When TaMo2C2 [#12] is calculated with MACE-MPA-0 (machine-learned potential), the arithmetic mean of the Voigt and Reuss shear moduli is 131.6 GPa, the modulus of elasticity (Hill average) is 342.6 GPa, the second-order elastic constant C11 is 482.1 GPa, the second-order elastic constant C12 is 175.8 GPa, the second-order elastic constant C13 is 196.3 GPa and the second-order elastic constant C33 is 493.5 GPa.